Computed values

SevenNet-l3i5 (machine-learned potential) run on LaLuO₂Cl₂ (space group Imma, no. 74) (remark: doubtful: the cell and its end members may not have kept one structure) finished: excess enthalpy over a mechanical mixture of P4/nmm LaOCl and P4/nmm LuOCl = 20.63 meV per atom